Simulation summary

According to r²SCAN, Y5Pt2Sb (I4/mcm) has a formation energy of -1.1 eV/atom.
At the r²SCAN level, Y2NiIr3P4 (P-4m2, no. 115) shows a formation energy of -1.1 eV/atom.
At the r2SCAN+U level, SrCoNpO5 (C2/c, no. 15) shows a formation energy of -2.7 eV/atom.
According to r²SCAN, YSc2Ni2 (Cmc21) has a formation energy of -0.3 eV/atom.
At the r²SCAN level, Y5Cu2 (C2/c, no. 15) shows a formation energy of -0.1 eV/atom.
According to r²SCAN, SrRh2Sb2 (I4/mmm, no. 139) has a formation energy of -0.7 eV/atom.
At the r²SCAN level, CaZrNbIr2 (I-4m2, no. 119) shows a formation energy of -0.7 eV/atom.
According to r2SCAN+rVV10, C20H30N10P2PtS2 (P-1, no. 2) has a formation energy of 0.0 eV/atom.